Calculated properties

[DFT-r2SCAN] Mg3BN3 in No. 194, Pt atom occupying a Mg lattice site (PtMg) (3-fold site), on 1 of 24 sublattice sites: lattice constant a = 3.522 Å, lattice constant c = 16.17 Å, mean distance from the doped site to its 3 nearest neighbours = 2.080 Å, change in volume per atom = 0.330 %
[DFT-PBEsol] BiSnAg in No. 166 (remark: without LO-TO splitting): highest zone-center phonon = 160 cm-1
[PET-OMat-S (machine-learned potential)] Sc8C5 in No. 12, neutral C vacancy (VC) (site 1 of 3), supercell of 26 atoms, under scandium-rich conditions: formation energy = -0.76 eV
[DFT-r2SCAN] RuCo2Ni2Al5 in Amm2, (010) surface, 6.0 Å film: computed band gap = 0.00 eV
[DFT-r2SCAN] Cd2Hg2SeTe3 in Pmm2, Au substituting for Hg, 1 in 8: lattice constant a = 4.541 Å, lattice constant b = 9.116 Å, lattice constant c = 6.439 Å, mean distance from the doped site to its 4 nearest neighbours = 2.697 Å, change in volume per atom = -1.165 %
[r2SCAN+rVV10] Ag3Pt in No. 221, Al atom occupying a Pt lattice site (AlPt), on 1 of 8 sublattice sites: density of states within about 0.4 eV of the Fermi level = 0.248 states/eV per atom
[DFT-r2SCAN] SnGe in No. 12: formation energy = 0.03 eV/atom
[BEEF-vdW] (11-20)-oriented Mo2C surface in No. 166, 10.4 Å thick layer: density of states within about 0.2 eV of the Fermi level = 0.893 states/eV per atom